Simulation summary

CrSeTe in P3m1, neutral point defect Se_Te, periodic cell with 27 atoms by DFT-LDA → density of states within about 0.4 eV of the Fermi level 0.541 states/eV per atom, spin polarisation near the Fermi level 56.56 %, net spin moment of the cell 21.18 μB, largest spin moment on one atom 2.933 μB
galena (lead sulfide) in Fm3̄m by HSE06@PBE → calculated widest gap near the Fermi level 0.910 eV, calculated gap between filled and empty levels 0.910 eV; vs observed: band gap 0.42 eV (NaCl type, 300 K, direct)
LiPdAl2 in Fm-3m, Mn substituting for Li, 1 in 8 by BLYP (remark: doubtful) → substitution energy 0.76 eV
Li₆SbBi in R3̄m, point defect Ge_Bi, -0.5% (0001) biaxial strain ({111} of the parent cubic lattice), 1 out of 4 replaced by GGA-PBEsol → calculated gap between filled and empty levels 0.000 eV
Al₂NP in P3m1, (112̄0) surface, 5.2 Å thick layer by PET-OMat-S (machine-learned potential) → surface energy 0.68 J/m²
InAlNSb in P3m1, neutral point defect V_N, periodic cell with 36 atoms by GGA-PBEsol → density of states within about 0.4 eV of the Fermi level 0.237 states/eV per atom
MgZn3S4 in Pmn21, (100) surface, 9.6 Å film by GGA-PBEsol → electron affinity 3.39 eV
Mn₃Pt in P6₃/mmc, (101̄0) surface, 8.9 Å thick layer by GGA-PBE (remark: doubtful) → work function 4.89 eV
nickel gallium sulfide (NiGa₂S₄) in P3̄m1, 2D form, 1L by vdW-DF-cx (remark: not the ground state; doubtful: the cell isn't fully relaxed) → magnetic moment 0.20 μB per atom
hcp indium in P6₃/mmc, (0001) surface, 10.5 Å thick layer by PET-OMat-S (machine-learned potential) → surface energy 0.25 J/m²; vs observed: In (I4/mmm): mean surface energy 0.63 J/m² (generally measured just below melting point)
ordered Si₀.₅Ge₀.₅ in R3m by GGA-PBE → volume 22.1 Å³ per atom
CuAl2-type Ta₂Ni, point defect Zn_Ni, site fraction 1/8 by AM05 → density of states within about 0.4 eV of the Fermi level 0.915 states/eV per atom